Computed values

Compound & Space group & Case & Method & Remark & Calculated electronic band gap [eV] \\
\hline
TiSi2C3 & #156 & under 6 GPa pressure & HSE03 & - & 1.47 \\
Fe5Co2Pt & #160 & under biaxial strain of +3% in the (0001) plane & DFT-HSE06 & - & 0.00 \\
Ga7As3Sb4 & #146 & - & DFT-HSE06 & - & 0.92 \\
Tl2Te5 & C2/c & - & rev-vdW-DF2 & - & 0.00 \\
Pt2Fe5Pd & #44 & lattice parameters set to Mn2Fe5Pd values & HISS & - & 0.00 \\
ZnSnAsP & #24 & ε_[100] = +3.6%, uniaxial & OFR2 & - & 0.34 \\
C8H6N2S6 & #14 & - & HSE06+D3 & - & 1.27 \\
CrMnCo4Al2 & #123 & - & DFT-HSE06 & doubtful: the cell isn't fully relaxed & 0.00 \\
MgPb3Sn2Se6 & #156 & - & PBE0 & doubtful & 0.86 \\
Ga2Al10AsP7Sb4 & #8 & - & DFT-PBEsol & - & 0.00 \\
ordered CdS0.5Se0.5 & #66 & - & DFT (LDA) & - & 0.00 \\
BePbPSb & #9 & lattice parameters set to BeSnPSb values & HISS & - & 0.00 \\